DFT results

| Formula | Space group | System | Theory | Energy relative to the unstrained cell [meV/atom] | Uniaxial stress, positive in tension [GPa] |
|---|---|---|---|---|---|
| BaSrGa4Te8 | C2 | -0.75% uniaxial strain along [001] | PBEsol | 0.239 | -0.265 |